DFT results

Task: estimate the LDA result for Au substituting for Ni in NiGa5 (I4/mcm) (1 in 4) (remark: doubtful).
Answer: electronic density of states near the Fermi level (within about 0.4 eV) 0.235 states/eV per atom

Task: estimate the GGA-PBEsol result for the neutral Sc vacancy (20-fold site) in intermetallic Sc<sub>3</sub>Fe<sub>7</sub>Ga<sub>2</sub> (C2/m) (36 atoms per supercell).
Answer: electronic density of states near the Fermi level (within about 0.4 eV) 0.937 states/eV per atom, spin polarization near the Fermi level -12.40 %, cell spin magnetic moment 30.09 μB and max. atomic spin moment m<sub>s</sub> 1.799 μB